First-principles data

With PET-OMat-S (machine-learned potential), we obtain for AgIn₄AuSn₄ in C2 a Voigt–Reuss–Hill shear modulus of 9.10 GPa, a VRH-averaged elastic modulus E of 25.59 GPa, a VRH Poisson's ratio of 0.407, a polycrystalline P-wave velocity of 2.708 km/s, an isotropic aggregate VS of 1.074 km/s and a Debye temperature derived from elastic moduli of 122.2 K.

Calculations on hcp iridium with DFT (r2SCAN) yield a DOS within ~0.2 eV of EF of 1.167 states/eV per atom and a ⟨vF⟩ of 5.530 10⁵ m/s.

With MACE-MPA-0 (machine-learned potential), we obtain for ScInAl₂O₆ in R3 a lowest zone-center optical phonon frequency (negative if imaginary) of 155.7 cm^-1.

With MACE-MPA-0 (machine-learned potential), we obtain for CaC2-type barium peroxide (-1.6% biaxial strain in the (100) plane) an E(ε) − E(0) of 4.375 meV atom⁻¹ and a mean in-plane normal stress in the tension-positive convention of -2.578 GPa.